{"compound": "single Mo atom on freestanding pristine monolayer 1T-HfSe2", "system": "adsorption configuration, supercell of 48 atoms excluding the adatom", "method": "r2SCAN+rVV10", "highest occupied molecular orbital (HOMO) energy with respect to the vacuum on the atom's side of the sheet [eV]": -5.52, "lowest unoccupied eigenvalue aligned to the electrostatic vacuum potential on the atom's side [eV]": -4.53}